{"compound": "gaseous Ir(hfac)(C2H4)2", "system": "name: bis(ethylene)(hexafluoroacetylacetonato)iridium", "method": "B2GP-PLYP-D3(BJ)//ωB97X-D3(BJ)", "remark": "not checked against measurements", "vertical ionization energy [eV]": 8.12, "adiabatic ionization energy [eV]": 7.94, "vertical electron affinity [eV]": 1.29, "adiabatic electron affinity [eV]": 1.76, "anion vertical detachment energy [eV]": 2.02}